Computed values

Ba₂As in Pnma, orthorhombic, neutral missing Ba atom (V(Ba)) (10-fold site), 24-atom host supercell
functional: HSE06
density of states within about 0.4 eV of the Fermi energy: 0.651 states/eV per atom

Sr₂Au₄InSn₃ in P4̄m2, tetragonal, Al substitutional on In (Al(In)), site fraction 1/4
functional: HSE06
density of states within about 0.4 eV of the Fermi energy: 0.339 states/eV per atom

NiZnAl4 in I41/amd
functional: r²SCAN
density of states within about 0.4 eV of the Fermi energy: 0.291 states/eV per atom

MnCoPtNi in Pmmm, Al substituting for Pt, 1 in 8
functional: PBEsol
density of states within about 0.4 eV of the Fermi energy: 1.218 states/eV per atom
spin polarization around the Fermi energy: 24.28 %
maximum spin magnetic moment on a single atom: 2.923 μB

ordered Ta₀.₅Nb₀.₅ in Fd3̄m, cubic, Ti substitutional on Nb (Ti(Nb)), site fraction 1/16
functional: r²SCAN+SOC
density of states within about 0.4 eV of the Fermi energy: 1.375 states/eV per atom

Pt₃NiCuAl₇ in Amm2, orthorhombic, neutral Ni-on-Pt antisite (Ni(Pt)) (next to 7 Al and 1 Ni), 24-atom host supercell
functional: WC
density of states within about 0.4 eV of the Fermi energy: 0.393 states/eV per atom

MgZr₂Rh in P4mm, tetragonal
functional: TPSS
density of states within about 0.4 eV of the Fermi energy: 0.598 states/eV per atom

Sr₂Ag₄Zn₃In in C222, orthorhombic
functional: PBEsol
density of states within about 0.4 eV of the Fermi energy: 0.480 states/eV per atom

Ba₂IrO₄ in P4/mmm, tetragonal, neutral missing O atom (V(O)), 28-atom host supercell
functional: PBEsol
remark: not the ground state
density of states within about 0.4 eV of the Fermi energy: 0.500 states/eV per atom
spin polarization around the Fermi energy: -46.86 %
net μ_spin per cell: 7.91 μB
maximum spin magnetic moment on a single atom: 1.150 μB

Mg8Rh2Au in P-1, neutral Mg vacancy (next to 1 Au, 6 Mg and 3 Rh), 33-atom cell
functional: r²SCAN
density of states within about 0.4 eV of the Fermi energy: 0.377 states/eV per atom

ScIrO₄ in P2₁/c, monoclinic
functional: BLYP
density of states within about 0.4 eV of the Fermi energy: 0.585 states/eV per atom

Sc₄BiAsSe₂ in P2/m, monoclinic, P substitutional on Se (P(Se)) (site 2 of 2), site fraction 1/8
functional: vdW-DF-cx
density of states within about 0.4 eV of the Fermi energy: 0.435 states/eV per atom